DFT results

crystal  symmetry  method  mean electronic dielectric constant ε∞  long-wavelength refractive index n∞ averaged over polarisation directions  Δn (ne − no)
K3H2F  I4/mmm  r2SCAN+D4  2.359  1.536  -0.008